crystal & space group & method & result \\
\hline
Ag$_3$In$_2$Ga & No. 63 & DFT-r2SCAN & number of 4d electrons per silver atom in filled states 9.8; band center ε_4d − E$_F$ of occupied Ag states -5.24 eV; number of 5s electrons per indium atom in filled states 1.3; band center ε_5s − E$_F$ of occupied In states -5.34 eV; number of 5p electrons per indium atom in filled states 2.1; band center ε_5p − E$_F$ of occupied In states -3.30 eV \\
scheelite lanthanum niobate & - & DFT-r2SCAN & number of 2p electrons per oxygen atom in filled states 4.8; centroid of the occupied O 2p PDOS (E$_{VBM}$ = 0) -1.77 eV \\
C$_{12}$H$_{10}$Br$_2$Se$_2$ & No. 4 & r²SCAN+rVV10 & number of 2p electrons per carbon atom in filled states 3.1; number of 1s electrons per hydrogen atom in filled states 0.7; centroid of the occupied H 1s PDOS (E$_{VBM}$ = 0) -5.89 eV; number of 4p electrons per selenium atom in filled states 3.8; number of 4p electrons per bromine atom in filled states 5.3; centroid of the occupied Br 4p PDOS (E$_{VBM}$ = 0) -2.10 eV \\
KLiInCl$_3$ & No. 11 & r²SCAN+rVV10 & number of 3p electrons per potassium atom in filled states 6.0; centroid of the occupied K 3p PDOS (E$_{VBM}$ = 0) -12.62 eV; number of 5s electrons per indium atom in filled states 1.8; centroid of the occupied In 5s PDOS (E$_{VBM}$ = 0) -1.92 eV; number of 5p electrons per indium atom in filled states 0.9; number of 3p electrons per chlorine atom in filled states 5.7 \\
Sc2AuZn & Pmmn & DFT-r2SCAN & number of 3d electrons per scandium atom in filled states 2.0; band center ε_3d − E$_F$ of occupied Sc states -1.95 eV; number of 5d electrons per gold atom in filled states 9.5; band center ε_5d − E$_F$ of occupied Au states -5.27 eV; number of 3d electrons per zinc atom in filled states 9.9; band center ε_3d − E$_F$ of occupied Zn states -7.38 eV \\
nickel trifluoride (NiF$_3$) & No. 148 & r²SCAN+U & number of 3d electrons per nickel atom in filled states 7.9; centroid of the occupied Ni 3d PDOS (E$_{VBM}$ = 0) -2.87 eV; number of 2p electrons per fluorine atom in filled states 5.6; centroid of the occupied F 2p PDOS (E$_{VBM}$ = 0) -2.67 eV \\
Zr$_3$Ni$_4$Al$_2$ & No. 12 & DFT-r2SCAN & number of 4d electrons per zirconium atom in filled states 3.1; band center ε_4d − E$_F$ of occupied Zr states -2.34 eV; number of 3d electrons per nickel atom in filled states 8.8; band center ε_3d − E$_F$ of occupied Ni states -2.39 eV; number of 3p electrons per aluminum atom in filled states 2.5; band center ε_3p − E$_F$ of occupied Al states -3.13 eV \\
Sc(SO$_4$)Cl & No. 129 & DFT-r2SCAN & number of 2p electrons per oxygen atom in filled states 4.9; centroid of the occupied O 2p PDOS (E$_{VBM}$ = 0) -2.96 eV \\